Calculated properties

When an unsupported 8-cation-layer Hf0.5Zr0.5O2 (-101) slab cleaved from the monoclinic P21/c phase (alternating Hf and Zr planes, 1×2 supercell, clean surfaces) is calculated with one-shot HSE06 on r²SCAN+rVV10 orbitals and geometries (remark: not checked against measurements), the surface energy (mean of both faces) is 1.41 J/m2 and the energy relative to the bulk monoclinic (P21/c) phase is 385.9 meV per cation.

When the gas-phase dissociative ionization e⁻ + TMDSO → CH3SiHOSiH(CH3)2 + CH3⁺ + 2 e⁻ (parent molecule: 1,1,3,3-tetramethyldisiloxane) is calculated with CCSD(T)//ωB97X-D3(BJ) (remark: not checked against measurements), the thermochemical threshold energy at 0 K is 13.78 eV.

We ran HSE06 on r²SCAN geometries on a Ga atom (bonded to 4 O at 1.82 to 1.87 Å) (the lower in coupling of 2 such) in low-density amorphous InGaZnO4 (5.53 g/cm³) (melt-quench model no. 2, without defects) (remark: such values missed their lab check; a learned potential made the glass; the sign means little, as η is near 1) and found that its quadrupole coupling C_Q of ⁷¹Ga is -19.5 MHz.

We ran r²SCAN+rVV10 on a short-circuited thin-film capacitor of (001)-oriented P4mm PbTiO3 contacted by the SrO planes of two SrRuO3(001) electrodes (17 cation planes thick, ending in TiO2, cubic perovskite SrRuO3 strained to fit the film, abrupt single-domain model, with Hf in place of all the outermost cations at its top interface, polarized toward the top interface, planes counted from the interface that the polarization points away from) (remark: not checked against measurements) and found that its density of states at the Fermi level in cation plane 7 is 6.2e-07 per eV per cation, its density of states at the Fermi level in cation plane 8 is 2.3e-07 per eV per cation, its density of states at the Fermi level in cation plane 9 is 1.3e-07 per eV per cation, its density of states at the Fermi level in cation plane 10 is 2.9e-08 per eV per cation, its density of states at the Fermi level in cation plane 11 is 8.8e-07 per eV per cation and its density of states at the Fermi level in cation plane 12 is 2e-07 per eV per cation.

We ran r²SCAN+rVV10 on Gd-substituted polar orthorhombic Hf0.5Zr0.5O2 with Gd on 6.25% of cation sites and 1.56% of the O sites vacant to compensate it ((001)-oriented film at 0% epitaxial strain, biaxial, one Hf15Zr15Gd2O63 special quasirandom structure, uniform switching through the Pbcm phase, oxygen ions passing through the cation planes) (remark: this method missed its lab check; real films switch at far lower fields) and found that its intrinsic coercive field from the path's steepest slope (forward) is 17.0 MV/cm and its intrinsic coercive field from the path's steepest slope (backward) is 16.1 MV/cm.

When an O atom (neighbours Ga at 1.89 Å (which has 3 O), Ga at 1.91 Å (5 O), Ga at 2.22 Å (5 O), Ga at 2.32 Å (5 O); 3.08 Å from the defect) at an O vacancy holding one H (charge 0; as H on metal; the missing O was bonded to 3 Ga; nearest metals Ga at 1.7 Å, Ga at 1.8 Å, Ga at 2.1 Å, Ga at 3.4 Å and Ga at 3.4 Å) in amorphous form of Ga2O3 is calculated with DFT-r2SCAN (remark: not checked against measurements; a learned potential made the glass; this form is never the stable one in HSE06), the isotropic ¹⁷O hyperfine coupling is -38.3 MHz, the principal ¹⁷O hyperfine value (smallest in size) is -23.8 MHz, the principal ¹⁷O hyperfine value (middle in size) is -24.0 MHz and the principal ¹⁷O hyperfine value (largest in size) is -67.1 MHz.

We ran DFT-PBEsol on wurtzite-structure GaN containing 25 at.% zinc and 25 at.% titanium relative to total cations (zero stress, single Ga24Zn12Ti12N48 SQS, monodomain state) (remark: the same calculation in r2SCAN+rVV10 missed its lab check) and found that its piezoelectric constant d33 is 6.0 pm/V, its piezoelectric constant d31 is -2.7 pm/V, its piezoelectric constant d15 is -3.0 pm/V and its piezoelectric constant d33,f of a clamped film (along c) is 3.76 pm/V.

We ran r²SCAN+rVV10 on w-Al0.83Sc0.17N:Y with Y at 8.33% of cation sites (unstressed, disorder represented by a single Al36Sc8Y4N48 quasirandom cell) and found that its effective coordination number of N is 3.7 and its mean bond length of N is 1.936 Å.

When the gas-phase dissociation HfCp(OMe) → HfCp + OCH3 is calculated with ωB97M-V//ωB97X-D3(BJ) (remark: not checked against measurements; spin-contaminated), the bond dissociation energy at 0 K is 5.26 eV.

We ran rev-vdW-DF2 on Ir(111) with one Ir atom 4.4 Å below the surface replaced by I and found that its height of I above the clean surface's top atoms is -4.34 Å, its displacement of I from the lattice site is 0.05 Å, its distance from I to the nearest Ir is 2.77 Å, its Bader charge of I is 0.57 e and its largest displacement of a host atom is 0.15 Å.

We ran HSE06 on r²SCAN+rVV10 geometries on a freestanding (111) film of cubic-phase CeO2 (fluorite, space group Fm-3m) with a thickness of 3 cation layers (without adsorbed species) (remark: not checked against measurements; the k-mesh can miss a band edge) and found that its ionisation energy (mean of both faces) is 7.22 eV, its electron affinity (mean of both faces) is 3.77 eV and its computed band gap (counting any surface states) is 3.45 eV.

We ran DD-r²SCAN on Ti on the Ga site in CuAu-I ordered In0.5Ga0.5As (space group P-4m2) (ordered alloy, lowest-energy configuration for each charge state) (remark: not checked against measurements) and found that its relaxation volume (charge 0) is 5.2 Å³, its slope of the formation energy with tensile biaxial strain in the (001) plane (charge 0) is -56 meV/% and its slope of the formation energy with tensile strain under uniaxial stress along [100] of the tetragonal cell (charge 0) is -27 meV/%.

When amorphous gallium zinc oxide (1:5 Ga:Zn) with one O replaced by N (oxygen position formerly bound to one gallium (1.82 Å) and three zinc atoms (1.96, 2.02, 2.38 Å)) is calculated with HSE06 (relaxed in HSE06) (remark: a learned potential made the glass; not checked against measurements, and a related check on crystals missed; one site in one model), the reaction energy of filling the O vacancy (negative if favourable) (from ½N2, charge 0 when empty and -1 when filled, Fermi level at the conduction band minimum) is 0.07 eV and the reaction energy of filling the O vacancy (negative if favourable) (from ½N2, charge +2 when empty and -1 when filled, Fermi level at the conduction band minimum) is -1.47 eV.

We ran r²SCAN+rVV10 on the etch step HBr(g) → Br (on 1 Hf) + H (on 1 O) (HBr splitting its H-Br bond, starting over Hf and O) on clean m-HfO2(-111) (periodic surface cell, 1.31 nm² in area) (remark: not checked against measurements) and found that its reaction energy (from the separated reactants to the product) is -2.24 eV.

We ran ωB97M-V//ωB97X-D3(BJ) on the formation of the TaHF3⁺/H⁻ ion pair in electron collisions with free TaH2F3 molecules (remark: not checked against measurements) and found that its thermochemical threshold energy at 0 K is 9.70 eV.

When single K atom on freestanding pristine monolayer 1H-WS2 is calculated with r²SCAN+rVV10 (remark: not checked against measurements), the barrier to pass through the sheet from where it lands is 11.66 eV.

When Gd on Si's site in alpha-Si3N4 (space group P31c) (on the 6c site with 4 N neighbours at a mean 1.74 Å, in the growth that favours it most, with chemical potentials relative to the elements of -3.14 eV for Gd and -1.6 eV for Si) is calculated with r²SCAN with HSE06 band edges (remark: not converged with the cell's size; the guest's 4f shell is frozen; not checked against measurements), the formation energy with Fermi level at valence band top (charge +1) is 3.03 eV, the formation energy with Fermi level at valence band top (charge -1) is 6.65 eV and the formation energy with Fermi level in mid gap is 3.58 eV.

When an ordered monolayer of the phosphonic acid C11H25O4P (R-PO(OH)2 → RPO3H* + H*, R = 11-hydroxyundecyl, H* on a surface anion) on bare anatase TiO2(101) is calculated with optB88-vdW on rev-vdW-DF2 geometries (remark: not checked against measurements; a small difference, which magnifies errors), the reaction energy per added molecule (on going from 2.58 to 3.45 per nm², negative if favourable) is -3.4 eV.

When the reaction Si-N + HCl → Si-Cl + H-N of one molecule with one Si-N bond in amorphous SiOCN with 11% H (modelled as Si40O40N18C10H14) (at one 1.75 Å bond picked for a low product, with the attacked Si bonded to 2 O and 2 N, and the leaving N to 3 Si at angles of 125° and 126° to the bond, with the molecule beside it, before it reacts) is calculated with r²SCAN+rVV10 (remark: the glass is a bond-switching model), the Bader charge of the attacked Si is 3.18 e, the Bader charge of the leaving N is -2.29 e, the Bader charge of the molecule's Cl is -0.34 e and the Bader charge of the transferred H is 0.35 e.

When Pd_Al-V_Al pair in Pd2Al3 (space group P-3m1) is calculated with r²SCAN + transition-state theory with r²SCAN vibrations (remark: this method missed its lab check on diffusion in compounds; its lowest form is 2 × Al vacancy plus Pd interstitial; a lower path may exist), the log10 of the defect's own diffusion coefficient in cm²/s at 300 °C (in the basal plane) is -12.2.

When the band of the Si-Cl stretch of Cl bonded to Si (one mode per cell) at the reacting site before the step SiH2Cl* → SiH* + HCl(g) (at two bonded surface atoms (Si-SiH2Cl and Si-H)) on otherwise H-covered Si(110) (1.3 nm² cell) is calculated with r²SCAN+rVV10 (remark: not checked against measurements; this method's intensities are noisy on Si and Ge, and weak ones by twofold or more), the infrared intensity (per cell, field normal to the surface) is 28 km/mol.

We ran DFT-HSE06 on Al on the Pb site in lead zirconate (PbZrO3) (space group Pbam) (4h Wyckoff site, 8 O neighbours, mean distance 2.73 Å) (remark: a lower state may be missing; a further charge may be stable; not checked against measurements) and found that its highest stable charge is 1 e.

We ran rev-vdW-DF2 on the elementary step *Al(CH3CH(CH2)CH3)I → *Al(CH3CH(CH2)CH3) + *I on the Al termination of Al3Ti(110) and found that its Al-I distance in the transition state (breaking bond) is 3.21 Å, its magnitude of the transition state's imaginary frequency (rigid slab) is 21 cm-1, its net Bader charge on the adsorbate in the transition state is -0.62 e and its zero-point correction to the forward barrier is 0.01 eV.

When gaseous CdI (name: cadmium monoiodide) is calculated with binary-encounter-Bethe (BEB) theory on Hartree-Fock orbitals with an ωB97M-V threshold (remark: not checked against measurements), the total electron-impact ionization cross section at 70 eV is 9.86 Å², the total electron-impact ionization cross section at 100 eV is 9.16 Å², the total electron-impact ionization cross section at 200 eV is 6.99 Å², the total electron-impact ionization cross section at 500 eV is 4.08 Å² and the total electron-impact ionization cross section at 1000 eV is 2.49 Å².